First-principles data

HSEsol run on Al2Li3PdZr2 (#156) finished: atomic volume = 16 A^3/atom
DFT-r2SCAN run on corundum-type Ti2O3 (R-3c), +3% uniaxial strain along [1-100] finished: lattice parameter along the a axis = 5.211 Å, unit-cell edge length c = 13.62 Å, ρ = 4.555 g/cm^3, mean nearest-neighbour distance = 2.016 Å, shortest center-to-vertex distance in the O coordination polyhedron = 2.011 Å, distance from O to its farthest first-shell neighbor = 2.086 Å; vs lab value: unstrained Ti2O3 (R-3c): a = 5.16, c = 13.57 Å; unstrained Ti2O3 (α-Al2O3 type, R-3c): density = 4.58 g/cm³ (296 K, X-ray density)
r2SCAN+SOC run on cubic TaSrO3, +3% isotropic strain within the (110) plane finished: DOS within ~0.2 eV of E_F = 0.238 states/eV per atom, E(ε) − E(0) = 21.19 meV atom⁻¹, mean biaxial stress (tension positive) = 8.478 GPa
MS1 run on HfCd3Se2Br6 (#14) (remark: doubtful: it includes the strain energy of another functional's geometry) finished: ΔE_f = -1.0 eV/atom
MACE-MPA-0 (machine-learned potential) run on V3HfC3Si (#160) finished: single-crystal elastic constant C44 = 86.01 GPa, VRH Poisson's ratio = 0.291, isotropic aggregate V_P = 6.706 km/s, polycrystalline shear wave velocity = 3.638 km/s, Debye temperature from elastic wave velocities = 539.1 K
PBEsol+DMFT run on MnCrNb2 (#225) finished: calculated VBM–CBM gap = 0.0 eV
DFT (LDA) run on 1T-niobium(IV) sulfide, uniaxially strained by -0.5% along [0001] finished: DOS within ~0.2 eV of E_F = 0.613 states/eV per atom, Fermi velocity averaged over the Fermi surface = 4.410 10⁵ m/s
DFT-HSE06 run on WZr3Se6 (#148) finished: calculated VBM–CBM gap = 0.0 eV
PBEsol+DMFT run on Nb (columbium) (#229) finished: maximum long-time d-shell magnetic moment in the paramagnetic phase = 0.132 Bohr magnetons, highest instantaneous on-site magnetic moment of the d electrons = 1.744 Bohr magnetons, QP mass enhancement = 1.121
DFT-r2SCAN run on 27H-carborundum, -0.5% isotropic strain within the (0001) plane finished: E(ε) − E(0) = 1.021 meV atom⁻¹, mean biaxial stress (tension positive) = -3.196 GPa
DFT-PBEsol run on CoRuO3 (#148) (remark: doubtful: the average over energy may be far from the value at the Fermi level itself, and can even change the other way) finished: DOS within ~0.2 eV of E_F = 0.624 states/eV per atom, spin polarization ratio near the Fermi energy = -30.51 %
DFT-HSE06 run on HfAgSi2 (P4/nmm), on the lattice of HfCuSi2 finished: calculated VBM–CBM gap = 0.0 eV
DFT-r2SCAN run on BiSc2SbO8 (#65) finished: lattice parameter along the a axis = 6.675 Å, b-axis lattice constant = 6.933 Å, unit-cell edge length c = 6.444 Å, ρ = 6.110 g/cm^3, mean nearest-neighbour distance = 2.023 Å
DFT-r2SCAN run on Sr4CuAg3Zn2 (Cm) finished: DOS within ~0.2 eV of E_F = 0.469 states/eV per atom
r2SCAN+D3(BJ) run on Al3In3N2As4 (#156) finished: DOS within ~0.4 eV of E_F = 0.077 states/eV per atom
SevenNet-l3i5 (machine-learned potential) run on Mo2Ti2HfN5 (#160) finished: Hill-averaged shear modulus G_H = 38.87 GPa, VRH Young's modulus = 111.5 GPa, single-crystal elastic constant C11 = 347.3 GPa, single-crystal elastic constant C12 = 248.5 GPa, single-crystal elastic constant C13 = 246.7 GPa, single-crystal elastic constant C33 = 373.1 GPa